Computed values

Calculations on the V3AgS6 (11-20) surface (R-3) (5.5 Å thin film) with HSE yield an ionization potential of 5.73 eV.
Calculations on Ti3Cu4In (P4/mmm) with r²SCAN yield a lattice constant a of 4.236 Å and a lattice constant c of 6.556 Å.
With r2SCAN+rVV10, we obtain for ZrNi2Si2 (P4/nmm) (remark: doubtful: it includes the strain energy of another functional's geometry) an energy of formation of -0.85 eV per atom.
Calculations on Mo6CuPt (Pm-3) with r²SCAN yield an elastic Debye temperature of 409.1 K.
With GGA-PBEsol, we obtain for Lu_La in LaRuFeP2 (I-4m2) (on 1 of 5 sublattice sites) a substitution energy of 0.56 eV.
With r²SCAN, we obtain for the Na2IrO4 (001) surface (C2/m) (10.4 Å thin film) a surface energy of 0.43 J/m².
With LDA, we obtain for Se substituting for P (6-fold site) in Mo2P3 (P-6m2) (1 in 21) a density of states within about 0.4 eV of the Fermi level of 0.275 states/eV per atom.
Calculations on a two-dimensional crystal of SiSbTe3 (R-3) (thickness 1 layer) with rVV10 yield an energy of formation of 0.01 eV per atom.
With SOGGA, we obtain for Sb_Sn in AgCu4Sn (F-43m) (on 1 of 4 sublattice sites) a density of states within about 0.4 eV of the Fermi level of 0.340 states/eV per atom.
Calculations on Hf_Nb in ZrNb3O6 (R-3) (on 1 of 12 sublattice sites) with r²SCAN yield a net spin moment of the cell of 1 μB and a largest spin moment on one atom of 0.126 μB.
Calculations on RuNi6Zn (P4/mmm) with OFR2 yield a density of states within about 0.4 eV of the Fermi level of 1.391 states/eV per atom.
With r2SCAN+SOC, we obtain for Pt_Ta in cubic Laves phase TaCr2 (on 1 of 8 sublattice sites) a density of states within about 0.4 eV of the Fermi level of 0.897 states/eV per atom.
Calculations on K2Sb2STe2Se (P1) with LDA (remark: doubtful: it includes the strain energy of another functional's geometry) yield an energy of mixing from K2Sb2SSe3 and K2Sb2STe3 in the P1 structure of 14.48 meV/atom.
With optB88-vdW, we obtain for O_i^{×} in BaBiBO4 (C2/m) (42-atom host supercell, chemical potentials taken from the elemental phases) (remark: doubtful: it includes the strain energy of another functional's geometry) a defect formation energy of 0.30 eV.
Calculations on Bi_Sn (site 2 of 3) in La2PdCu3Sn4 (C222) (on 1 of 12 sublattice sites) with r²SCAN yield a lattice constant a of 6.473 Å, a lattice constant b of 6.467 Å, a lattice constant c of 10.53 Å, a mean distance from the doped site to its 4 nearest neighbours of 2.760 Å and a change in volume per atom of 1.032 %.
Calculations on TiIr5 (Cmmm) with r2SCAN+SOC yield an energy of formation of -0.49 eV per atom.